First-principles data

| formula | symmetry | theory | bulk elastic modulus [GPa] |
|---|---|---|---|
| V2WSi2 | P4/mbm | PET-OMAD-S (machine-learned potential) | 209 |
| ordered In<sub>0.75</sub>Ga<sub>0.25</sub>As<sub>0.5</sub>Sb<sub>0.5</sub> | #42 | PET-MAD-S 1.6 (machine-learned potential) | 50 |